formula; method; work of separation [J/m²]; shortest distance across [Å]; contact potential [eV]
Fm-3m Cu(100) on Pnma NiGe(001); r2SCAN+rVV10; 2.74; 2.29; 0.04